Computed values

formula; space group; functional; volume [Å³/atom]
Ba3O2Te; Immm; r²SCAN+rVV10; 28.4